Calculated properties

Ba2NiRuO6 (Fm-3m) | r2SCAN+U | absorption cross section per particle volume (C_abs/V) for a small sphere immersed in water, 400 to 700 nm: 17 μm²/μm³ | absorption cross section per particle volume (C_abs/V) for a small sphere immersed in water, 700 to 1350 nm: 1.6 μm²/μm³
tetragonal ZnBeSe₂ (I4̄2d, No. 122) | r2SCAN meta-GGA | bulk modulus: 72.2 GPa
tetragonal Yb₂Cu₂In (P4/mbm, No. 127) | r2SCAN meta-GGA | (ρλ)_max (worst transport axis): 15.3 ×10⁻¹⁶ Ω m²
Na3Y3NpS8 (R-3m) | r2SCAN meta-GGA | number of electrons in occupied 4d states per Y atom: 1.7 | number of electrons in occupied 6d states per Np atom: 2.3 | number of electrons in occupied 5f states per Np atom: 3.9 | occupied Np 5f band center relative to the valence band maximum: -0.48 eV | number of electrons in occupied 3p states per S atom: 4.8 | occupied S 3p band center relative to the valence band maximum: -1.93 eV
RbK2NaI4 (P2/m) | r2SCAN+rVV10 | computed smallest direct gap: 4.33 eV | computed band gap with SOC: 4.01 eV
tetragonal RuRh₈ (I4/mmm, No. 139) | r2SCAN meta-GGA | closest Rh–Rh contact distance: 2.64 Å | minimum Ru–Rh interatomic distance: 2.66 Å
rhombohedral LiErS₂ (R3̄m, No. 166) | r2SCAN meta-GGA | number of electrons in occupied 5d states per Er atom: 1.8 | number of electrons in occupied 3p states per S atom: 4.9 | occupied S 3p band center relative to the valence band maximum: -1.84 eV
tetragonal SrPa₂PuO₈ (I4̄m2, No. 119) | r2SCAN meta-GGA | effective DOS Nv (T = 300 K): 1.1e+20 cm⁻³ | separation of the two highest valence bands in the VBM spin channel: 0.32 eV | energy separation between the spin-up and spin-down valence-band maxima: 1.06 eV
rhombohedral Nb₃Cr₂Mn₇ (R3̄m, No. 166) | r2SCAN meta-GGA | μ0M: 0.57 T | spin polarization at the Fermi level: 61 %
tetragonal CrPt₅Sb (P4/mmm, No. 123) | r2SCAN meta-GGA | interband contribution to ε2 at 0.5 eV: 52 | interband contribution to ε2 at 0.75 eV: 40 | interband contribution to ε2 at 1 eV: 35 | interband contribution to ε2 at 1.25 eV: 39 | interband contribution to ε2 at 1.5 eV: 40 | interband contribution to ε2 at 2 eV: 32
tetragonal NbZn₁₂ (I4/mmm, No. 139) | r2SCAN meta-GGA (remark: metallic, and in good metals electrons carry most of the heat) | K/G: 1.76 | longitudinal acoustic velocity: 5.02 km s⁻¹ | shear wave velocity: 2.85 km s⁻¹ | mean sound velocity vm: 3.17 km s⁻¹ | Debye temp.: 390 K | κL,min: 1.0 W/m-K
orthorhombic CeCoOs (Imma, No. 74) | r2SCAN meta-GGA | CIE 1976 lightness: 82 | redness (a*): 0.00 | colour coordinate b*: 1 | chroma C*: 1
rhombohedral Ag₂TeCl₆ (R3̄, No. 148) | r2SCAN shifted to the HSE06 gap with spin–orbit coupling | long-wavelength limit of the optical refractive index n∞: 2.21 | electronic contribution to the dielectric constant: 4.86 | refractive index at a wavelength of 589 nm: 2.35 | Δn(λ → ∞): 0.097 | optical birefringence at 589 nm: 0.122 | Abbe value: 9.6
monoclinic Rb₂Cd₃SnP₄ (Cm, No. 8) | r2SCAN+rVV10 | number of electrons in occupied 4p states per Rb atom: 6.0 | occupied Rb 4p band centre relative to EF: -11.73 eV | number of electrons in occupied 4d states per Cd atom: 10 | occupied Cd 4d band centre relative to EF: -8.63 eV | number of electrons in occupied 5s states per Sn atom: 1.3 | occupied Sn 5s band centre relative to EF: -8.29 eV
tetragonal LaPdGeSi₂ (I4mm, No. 107) | r2SCAN meta-GGA | rigidity modulus: 51.1 GPa | modulus of elasticity: 132 GPa | lateral contraction ratio ν: 0.29 | D_calc: 6.51 g/cm^3 | bulk modulus: 105 GPa | universal anisotropy index (5G_V/GR + KV/KR − 6): 0.08
orthorhombic Sr₂MgNpS₅ (Cmc2₁, No. 36) | r2SCAN meta-GGA | number of electrons in occupied 6d states per Np atom: 2.4 | number of electrons in occupied 5f states per Np atom: 3.9 | occupied Np 5f band center relative to the valence band maximum: -0.62 eV | number of electrons in occupied 3p states per S atom: 5.0 | occupied S 3p band center relative to the valence band maximum: -1.76 eV
hexagonal Sc₂VB₆ (P6/mmm, No. 191) | r2SCAN meta-GGA (remark: metallic, and in good metals electrons carry most of the heat) | K/G: 0.92 | longitudinal acoustic velocity: 11.2 km s⁻¹ | shear wave velocity: 7.45 km s⁻¹ | mean sound velocity vm: 8.14 km s⁻¹ | Debye temp.: 1156 K | κL,min: 3.3 W/m-K
V4WMo3 (Pmmm) | r2SCAN meta-GGA | interband contribution to ε2 at 0.5 eV: 55 | interband contribution to ε2 at 0.75 eV: 34 | interband contribution to ε2 at 1 eV: 29 | interband contribution to ε2 at 1.25 eV: 27 | interband contribution to ε2 at 1.5 eV: 28 | interband contribution to ε2 at 2 eV: 26
monoclinic Mg₂Pd₃P₂ (C2/m, No. 12) | r2SCAN meta-GGA | hyperbolic bandwidth: 0.00 eV | interband ε2 averaged over 800–2500 nm: 29
BaAuSn3 (I4mm) | r2SCAN meta-GGA | reflectivity for light of wavelength 450 nm: 57 % | reflectivity for light of wavelength 550 nm: 58 % | reflectivity for light of wavelength 633 nm: 58 % | reflectivity for light of wavelength 650 nm: 57 %
cubic VW (Pm3̄m, No. 221) | r2SCAN meta-GGA | V 3d partial density of states at the Fermi level per eV per V atom: 0.84 | W 5d partial density of states at the Fermi level per eV per W atom: 0.62
Y3CoRh (P21/m) | r2SCAN meta-GGA | average partial charge on yttrium by Bader partitioning: 1.41 e | average partial charge on cobalt by Bader partitioning: -1.47 e | average partial charge on rhodium by Bader partitioning: -2.75 e
cubic Sr₂RhPaO₆ (Fm3̄m, No. 225) | r2SCAN shifted to the HSE06 gap | direct-transition absorption onset at α = 10 × 10⁴ cm⁻¹: 4.54 eV | α_dir(589 nm): 0.00 per μm | theoretical maximum power conversion efficiency of a 0.5 μm thick solar cell from direct absorption: 0.0 %
tetragonal Sr₂YRh₄Sb₃ (P4̄m2, No. 115) | r2SCAN meta-GGA | rigidity modulus: 31.7 GPa | modulus of elasticity: 85.9 GPa | lateral contraction ratio ν: 0.35 | D_calc: 7.69 g/cm^3 | bulk modulus: 97.4 GPa | universal anisotropy index (5G_V/GR + KV/KR − 6): 0.18